| compound | space group | case | method | remark | result | observed |
|---|---|---|---|---|---|---|
| hcp yttrium | - | (0001) surface | r²SCAN+rVV10 | - | electron work function 3.40 eV | Y (hcp, P63/mmc): work function 3.1 eV (polycrystal) |
| Ti(NO3)4 | P21/c | (001) surface | r²SCAN+rVV10 | - | surface formation energy 0.13 J/m2 | - |
| orthorhombic CsFeSiO₄ | Pna2₁ | - | r²SCAN+U | - | ρ_calc 3.83 g cm⁻³; formation energy ΔE_cp relative to the most competing phases -30 meV/atom | - |
| orthorhombic CaAu₂Ga | Pnma | - | r2SCAN | - | volume per atom 20.3 Å³/atom | - |
| orthorhombic Ti₃Nb₂B₆ | Cmmm | nitrogen interstitial defect | r2SCAN | - | binding energy for single-N insertion 0.72 eV; change in cell volume induced by one extra nitrogen atom 5.8 Å3; ΔM_tot of the cell on adding one N atom 0.00 μB | - |
| triclinic Rb₂Fe₂TiMo₆O₂₄ | P-1 | - | r²SCAN+U | - | ρ_calc 3.74 g cm⁻³; formation energy ΔE_cp relative to the most competing phases 0 meV/atom | - |
| monoclinic BiScO₄ | P2/c | (100) surface | r2SCAN | about 1.4 eV more on a face of like energy | depth of the conduction band minimum below the vacuum level in semilocal DFT 4.06 eV; semilocal ionization energy 5.62 eV | - |
| tetragonal CaCu₂O₂ | I4₁/amd | - | r2SCAN | - | area fraction of {001} facets in the Wulff shape 0.0 % | - |